crystal, symmetry, case, theory, result
PdNiAgIn2, P3m1, "+1.5% biaxial strain in the (0001) plane, other dimensions held", DFT (PBEsol), "density of states within about 0.2 eV of the Fermi level 0.525 states/eV per atom; energy relative to the unstrained cell 6.188 meV/atom; mean in-plane stress, positive in tension 3.677 GPa"
perovskite SrTaNO2, I4/mcm, "+4.5% biaxial strain in the (100) plane, other dimensions held", DFT (PBEsol), "hole mass (harmonic mean over directions) 0.386 m_e; energy relative to the unstrained cell 70.71 meV/atom; mean in-plane stress, positive in tension 17.76 GPa"
ordered Si0.5Ge0.5, No. 119, -, DFT (PBE), volume 17.4 Å³ per atom
PtSe2, -, sheet, DFT (PBE), lowest optical phonon at the zone centre (negative if imaginary) 172.3 cm⁻¹